Computed values

Q: What does r2SCAN give for Ru2WAl [P4/mmm]?
A: The unscreened plasma energy of free electrons is 5.65 eV, the least unscreened plasma energy over polarisations is 2.72 eV, the sunlight absorbed by an opaque piece is 44 %, the daylight through a 10 nm film is 19 %, the width of hyperbolic range is 0.32 eV and the mean interband ε2 from 800 to 2500 nm is 12.

Task: estimate the r2SCAN result for YTi2Co9 [R-3m].
Answer: magnetisation 0.85 T and spin polarisation at Fermi level -51 %